DFT results

- RbSrCO3F (space group P-6m2), on the lattice of KSrCO3F: HSE06@PBE computed E$_{gap}$ 6.11 eV
- orthorhombic CaGa$_2$O$_4$ (space group Cmcm), in the CaIn$_2$O$_4$ lattice: DSH computed E$_{gap}$ 3.69 eV